Computed values

formula  case  method  remark  estimated residual outward kinetic energy of H after escape, for a recoil energy of 3.311 eV [eV]  estimated residual outward kinetic energy of H after escape, for a recoil energy of 4.72 eV [eV]
Ge(100)-2×1 fully covered by H-Ge-Ge-H dimers  recoil ejection of H from the surface, outermost H atom with 1 H-Ge bond to the surface, recoil along the outward surface normal, 1.28 nm² cell, 0 K  r²SCAN molecular dynamics  not checked against measurements  0.09  1.52